Calculations on Na on Al's site in Al4Sb3As [P-43m] (an ordered alloy) with r2SCAN+rVV10 yield a Bader charge of the Na atom in charge state -1 of 0.78 e and a Bader charge of the Na atom in charge state -2 of 0.78 e.

With r2SCAN+rVV10, we obtain for interstitial Na in rhombohedral Bi2Se3 [R-3m] a Bader charge of the Na atom in charge state +1 of 0.83 e.